Calculated properties

Compound; System; Method; Remark; ΔE relative to AbBcBbA BaAcAaB stacking [meV per unit cell]; Interlayer distance between facing atomic planes [Å]; Electrostatic potential step Δφ across the slab (vacuum above minus below) [mV]
bilayer of MoSiGeN4 (N-Ge-N-Mo-N-Si-N from the bottom) on WSi2N4 with its upper layer shifted 7/12 of the cell's long diagonal from AbBcBbA AcCbCcA stacking; sites lettered from the bottom, anions in capitals, strained to a common lattice, AbBcBbA BaAcAaB is at 1/3; r²SCAN+rVV10; not checked against measurements; 40.37; 3.048; 561.6